Computed values

Within r²SCAN, the (100) facet of Nb2TaLiN4 (Pnn2, no. 34) is found to have a γ_surf of 2.34 J/m^2.

Ti2Ni4P3 (Pm) was studied in r²SCAN+rVV10, where its cell volume per atom equals 11.8 Å³ per atom.

Within r²SCAN, ThC (thorium monocarbide) (P6_3/mmc, no. 194) is found to have a calculated density of 10.55 g cm⁻³, an energy above the lowest-energy combination of other phases of 34 meV per atom, a cohesion energy of 7.15 eV/atom and a DOS at EF of 0.51 per eV per atom. As measured, ThC (Fm-3m) has a cohesive energy of 1435 kJ/mol (heats of formation). As measured, ThC (NaCl type, Fm-3m) has a density of 10.67 g/cm³ (X-ray density).

lammerite (Cu3(AsO4)2) (P21/c) was studied in r²SCAN+DMFT at 600 K, paramagnetic, where its largest equal-time local moment ⟨m_z²⟩^(1/2) from dynamical mean-field theory (DMFT) equals 0.94 μ_B and its largest persistent on-site moment along one axis in the paramagnetic DMFT solution equals 0.87 μ_B.

AlCu5O4 (P-1, no. 2) was studied in r²SCAN, where its max. atomic moment equals 0.57 μ_B, its magnetization equals 0.00 T, its magnitude of the spin polarization at the Fermi level equals 0.00 % and its energy advantage of parallel spin alignment over the best alternative arrangement equals -36 meV per magnetic atom.

Within r²SCAN, Ca3P2 (calcium phosphide) (Pnma, no. 62) is found to have a cell volume per atom of 25.1 Å³ per atom.

BaYAuTeSe2 (Cmcm) was studied in r²SCAN+rVV10, where its calculated density equals 6.80 g cm⁻³, its energy above the lowest-energy combination of other phases equals 96 meV per atom and its cohesion energy equals 4.67 eV/atom.

Within r²SCAN+D4, GeBi2Po2Te2 (R-3m) is found to have a cell volume per atom of 33.9 Å³ per atom.

L10 InMg (no spin) was studied in r²SCAN, where its ΔHf equals -0.14 eV/atom.

Within r²SCAN, Fe3V4La3 (P6_3/mmc, no. 194) is found to have a net magnetic moment μ of 0.23 μB/atom.

Within r²SCAN, Zn2MnAs2 (R-3m, no. 166) is found to have a modulus of rigidity of 29 GPa and an E-modulus of 77 GPa.

Within r²SCAN, the (213) facet of AuNiMn2 (I4/mmm, no. 139) is found to have a γ_surf of 1.65 J/m^2.

VRu3Si2 (Cmcm) (double counting: fixed, bands: r2scan, kelvin: 600) was studied in r²SCAN+DMFT at 600 K with a fixed double counting, paramagnetic, where its energy gap from paramagnetic DMFT equals 0.0 eV, its largest persistent on-site moment along one axis in the paramagnetic DMFT solution equals 0.74 μ_B and its largest equal-time local moment ⟨m_z²⟩^(1/2) from dynamical mean-field theory (DMFT) equals 1.90 μ_B.

AlTaOs2 (Fm-3m, no. 225) was studied in r²SCAN, where its B0 equals 291 GPa.

Within r²SCAN, LiBeN (F-43m) is found to have a calculated density of 2.44 g cm⁻³, an energy above the lowest-energy combination of other phases of 168 meV per atom and a cohesion energy of 4.22 eV/atom.

RuAl2O5 (P-3m1, no. 164) was studied in r²SCAN, where its ΔHf equals -2.24 eV/atom.